DFT results

We ran DFT (r2SCAN) on rhombohedral Y3Pd2Sn7 (space group R-3m) and found that its volumetric mass density is 7.328 g cm⁻³, its ⟨d_NN⟩ is 2.949 Å, its unit cell dimension a is 6.179 Å, its c-axis lattice parameter is 26.94 Å and its mean radius of the first coordination shell around the tin site is 2.989 Å. When rhombohedral KMoBr6 (space group R-3m) is calculated with DFT (r2SCAN), the volumetric mass density is 3.913 g cm⁻³, the ⟨d_NN⟩ is 2.641 Å, the unit cell dimension a is 10.07 Å, the c-axis lattice parameter is 8.913 Å and the mean bond length between the K site and its 12 nearest neighbours is 3.705 Å. We ran DFT (r2SCAN) on tetragonal Nb4VRu5 (space group P4/mmm) and found that its volumetric mass density is 10.04 g cm⁻³, its ⟨d_NN⟩ is 2.673 Å, its unit cell dimension a is 3.017 Å, its c-axis lattice parameter is 16.86 Å and its mean bond length between the Ru site and its 12 nearest neighbours is 2.815 Å. When cubic ScPt2Zn (space group Fm-3m) is calculated with DFT-PBEsol, the volumetric mass density is 13.32 g cm⁻³, the ⟨d_NN⟩ is 2.726 Å, the unit cell dimension a is 6.295 Å and the mean bond length between the Pt site and its 8 nearest neighbours is 2.726 Å. We ran DFT-PBEsol on monoclinic In5BP6 (space group C2/m) and found that its volumetric mass density is 5.555 g cm⁻³, its ⟨d_NN⟩ is 2.450 Å, its unit cell dimension a is 19.33 Å, its lattice parameter b is 3.776 Å, its c-axis lattice parameter is 6.690 Å and its angle β between the conventional lattice vectors a and c is 109.4 °. We ran DFT-PBEsol on tetragonal V4Fe5Al (space group P4/mmm) and found that its volumetric mass density is 7.440 g cm⁻³, its ⟨d_NN⟩ is 2.438 Å, its unit cell dimension a is 2.828 Å, its c-axis lattice parameter is 14.23 Å and its mean bond length between the Al site and its 14 nearest neighbours is 2.638 Å. We ran DFT-PBEsol on cubic Cs2AgBiBr6 (biaxially strained by +2.4% in the (001) plane) and found that its volumetric mass density is 4.885 g cm⁻³, its ⟨d_NN⟩ is 3.021 Å, its minimum first-shell distance around Ag is 2.667 Å, its distance from Ag to its farthest first-shell neighbor is 2.859 Å and its relative change in the (001) interplanar spacing is -1.648 %. We ran DFT-PBEsol on tetragonal Ti2Ru2CoCuAl2 (space group P-4m2) and found that its volumetric mass density is 7.484 g cm⁻³, its ⟨d_NN⟩ is 2.565 Å, its unit cell dimension a is 4.192 Å, its c-axis lattice parameter is 5.989 Å and its mean bond length between the Ru site and its 8 nearest neighbours is 2.576 Å. When tetragonal MgPbHg2Te4 (space group I-42m) is calculated with DFT-PBEsol, the volumetric mass density is 6.396 g cm⁻³, the ⟨d_NN⟩ is 2.843 Å, the unit cell dimension a is 6.682 Å, the c-axis lattice parameter is 13.29 Å and the mean bond length between the Pb site and its 4 nearest neighbours is 3.099 Å. When cubic ordered Sn0.375Ge0.625 (space group P-43m) is calculated with DFT (r2SCAN), the volumetric mass density is 5.475 g cm⁻³, the ⟨d_NN⟩ is 2.559 Å, the unit cell dimension a is 6.020 Å and the mean bond length between the Sn site and its 4 nearest neighbours is 2.640 Å. We ran DFT (r2SCAN) on trigonal SnGe4C7 (space group P3m1) and found that its volumetric mass density is 5.856 g cm⁻³, its ⟨d_NN⟩ is 1.824 Å, its unit cell dimension a is 2.782 Å, its c-axis lattice parameter is 20.87 Å and its mean bond length between the C site and its 4 nearest neighbours is 1.757 Å. We ran DFT (r2SCAN) on MgHg6Se5Te2 (space group R3m) and found that its volumetric mass density is 7.195 g cm⁻³, its ⟨d_NN⟩ is 2.691 Å, its unit cell dimension a is 4.447 Å, its c-axis lattice parameter is 75.91 Å and its mean bond length between the Hg site and its 4 nearest neighbours is 2.723 Å. We ran rev-vdW-DF2 on orthorhombic MnCoSb3 (space group Cmmm) and found that its volumetric mass density is 7.598 g cm⁻³, its ⟨d_NN⟩ is 2.606 Å, its unit cell dimension a is 8.795 Å, its lattice parameter b is 12.56 Å, its c-axis lattice parameter is 3.793 Å and its mean radius of the first coordination shell around the antimony site is 2.633 Å. We ran DFT (r2SCAN) on Pd3Ir (space group P63/mmc) and found that its volumetric mass density is 14.36 g cm⁻³, its ⟨d_NN⟩ is 2.726 Å, its unit cell dimension a is 5.493 Å, its c-axis lattice parameter is 4.528 Å and its mean bond length between the Ir site and its 12 nearest neighbours is 2.751 Å. In experiments on Se (phase not stated), the density is 4.79 g/cm³ (one of several solid forms). We ran r2SCAN+D3(BJ) on Se (space group P42/mnm) (remark: doubtful: the k-mesh, or the interpolation on it, may be too coarse) and found that its volumetric mass density is 4.922 g cm⁻³, its ⟨d_NN⟩ is 2.186 Å, its unit cell dimension a is 5.591 Å, its c-axis lattice parameter is 3.410 Å and its mean radius of the first coordination shell around the selenium site is 2.186 Å. When VNi7 (space group Fm-3m) (+3% biaxial strain in the (001) plane) is calculated with DFT-PBEsol, the volumetric mass density is 8.899 g cm⁻³, the ⟨d_NN⟩ is 2.454 Å, the minimum first-shell distance around Ni is 2.454 Å, the distance from Ni to its farthest first-shell neighbor is 2.537 Å and the relative change in the (001) interplanar spacing is -3.865 %. When Sc4Ag2MgAl (space group R-3m) is calculated with DFT (r2SCAN), the volumetric mass density is 4.481 g cm⁻³, the ⟨d_NN⟩ is 2.937 Å, the unit cell dimension a is 4.886 Å, the c-axis lattice parameter is 24.04 Å and the mean bond length between the Mg site and its 8 nearest neighbours is 3.048 Å. When Zr4Pt2NiPd (space group P1) (P1 order with 67% unlike pairs) is calculated with DFT (r2SCAN), the volumetric mass density is 10.33 g cm⁻³, the ⟨d_NN⟩ is 2.736 Å, the unit cell dimension a is 6.906 Å, the lattice parameter b is 7.692 Å and the c-axis lattice parameter is 9.387 Å. When tetragonal Zr2CoPtCu2Ga2 (space group P-4m2) is calculated with DFT (r2SCAN), the volumetric mass density is 9.720 g cm⁻³, the ⟨d_NN⟩ is 2.666 Å, the unit cell dimension a is 4.334 Å, the c-axis lattice parameter is 6.393 Å and the mean bond length between the Ga site and its 14 nearest neighbours is 2.872 Å. When monoclinic Mg2Y2MnS6 (space group C2/m) is calculated with DFT (r2SCAN), the volumetric mass density is 3.379 g cm⁻³, the ⟨d_NN⟩ is 2.579 Å, the unit cell dimension a is 6.593 Å, the lattice parameter b is 11.57 Å, the c-axis lattice parameter is 6.449 Å and the angle β between the conventional lattice vectors a and c is 108.8 °. When monoclinic ordered Mg0.5Zn0.5O (space group Cm) is calculated with DFT (r2SCAN), the volumetric mass density is 4.272 g cm⁻³ and the ⟨d_NN⟩ is 1.971 Å. As measured, Kr (Fm-3m) has a = 5.721 Å (fcc). As measured, Kr (solid, Fm-3m) has a density of 3.09 g/cm³ (solid, cryogenic). When cubic Kr (space group Fm-3m) is calculated with HSE06+D3, the volumetric mass density is 2.537 g cm⁻³, the ⟨d_NN⟩ is 4.265 Å, the unit cell dimension a is 6.031 Å and the minimum pair distance r_min around Kr sites is 4.265 Å. When orthorhombic TaTi3SiC2 (space group Cmcm) is calculated with DFT (r2SCAN), the volumetric mass density is 6.957 g cm⁻³, the ⟨d_NN⟩ is 2.181 Å, the unit cell dimension a is 3.207 Å, the lattice parameter b is 10.26 Å, the c-axis lattice parameter is 10.93 Å and the mean bond length between the Ta site and its 2 nearest neighbours is 2.154 Å. When orthorhombic MnCo5Ga6 (space group Cmmm) is calculated with DFT-PBEsol, the volumetric mass density is 9.159 g cm⁻³, the ⟨d_NN⟩ is 2.453 Å, the unit cell dimension a is 4.000 Å, the lattice parameter b is 12.02 Å, the c-axis lattice parameter is 5.790 Å and the mean bond length between the Ga site and its 8 nearest neighbours is 2.471 Å. We ran DFT (r2SCAN) on BaMgCu (space group P4/nmm) and found that its volumetric mass density is 4.112 g cm⁻³, its ⟨d_NN⟩ is 2.949 Å, its unit cell dimension a is 4.353 Å, its c-axis lattice parameter is 9.597 Å and its mean bond length between the Cu site and its 4 nearest neighbours is 2.730 Å. When C10H8BF2N2 (space group P-1) is calculated with rVV10, the volumetric mass density is 1.559 g cm⁻³, the ⟨d_NN⟩ is 1.182 Å, the unit cell dimension a is 6.728 Å, the lattice parameter b is 8.237 Å, the c-axis lattice parameter is 8.255 Å and the mean radius of the first coordination shell around the fluorine site is 1.422 Å. When tetragonal Ta2In3 (space group P4/m) is calculated with DFT (r2SCAN), the volumetric mass density is 11.79 g cm⁻³, the ⟨d_NN⟩ is 2.883 Å, the unit cell dimension a is 6.615 Å, the c-axis lattice parameter is 4.547 Å and the mean bond length between the Ta site and its 12 nearest neighbours is 3.042 Å. When monoclinic C8H7AsO2 (space group P2_1) is calculated with r2SCAN+D3(BJ), the volumetric mass density is 1.741 g cm⁻³, the ⟨d_NN⟩ is 1.186 Å, the unit cell dimension a is 4.241 Å, the lattice parameter b is 7.439 Å, the c-axis lattice parameter is 12.84 Å and the angle β between the conventional lattice vectors a and c is 98.56 °. When Mg4SSe2Te (space group C2) is calculated with hybrid DFT (HSE06), the volumetric mass density is 3.196 g cm⁻³ and the ⟨d_NN⟩ is 2.541 Å. Experimentally, Ir3Si4 (Rh3Si4 type, Pnma) has a density of 11.36 g/cm³ (powder, X-ray density). We ran DFT (r2SCAN) on Ir3Si4 (space group R-3m) and found that its volumetric mass density is 10.70 g cm⁻³, its ⟨d_NN⟩ is 2.405 Å, its unit cell dimension a is 3.733 Å, its c-axis lattice parameter is 26.59 Å and its mean radius of the first coordination shell around the silicon site is 2.513 Å. We ran DFT (r2SCAN) on triclinic V2WO8 (space group P1) (P1 configuration, 30% heteroatomic pairs) and found that its volumetric mass density is 4.920 g cm⁻³, its ⟨d_NN⟩ is 1.721 Å, its unit cell dimension a is 5.278 Å, its lattice parameter b is 5.320 Å and its c-axis lattice parameter is 10.13 Å. When hexagonal Hf4SnC3 (space group P6_3/mmc) is calculated with DFT (r2SCAN), the volumetric mass density is 12.15 g cm⁻³, the ⟨d_NN⟩ is 2.360 Å, the unit cell dimension a is 3.314 Å, the c-axis lattice parameter is 24.96 Å and the mean bond length between the Sn site and its 12 nearest neighbours is 3.189 Å.